Calculated properties

According to r2SCAN+rVV10, the band of the O-H stretch of weakly hydrogen-bonded OH bonded to Si (the higher in wavenumber of 2 such; one mode per cell) at the reacting site after the step Mg-O-H* + HfCl4 → Mg-O-HfCl3* + HCl (earlier: MgCp2 binds at O-H and loses Cp as CpH, then H2O replaces the grafted group's Cp with OH, releasing CpH) on alpha-cristobalite SiO2 (101) surface carrying 4.9 × 10¹⁴ single silanols/cm² (1.6 nm² cell) (remark: such values missed their lab check in r2SCAN+rVV10; the product may have lower forms) has a harmonic frequency of 3786 cm^-1 and a harmonic frequency with H replaced by D of 2758 cm^-1.

At the r2SCAN+rVV10 level, the band of the Si-H stretch of SiH bonded to three Si (one mode per cell) beside the reacting site before the step SiH3CH3(g) → SiH2CH3* + H* (at two bonded surface atoms (bare Si and bare Si)) on otherwise H-terminated Si(110) (1.3 nm² cell) shows a harmonic frequency of 2158 cm^-1, a ν_anh (Morse estimate) of 2078 cm^-1 and a harmonic frequency with H replaced by D of 1552 cm^-1.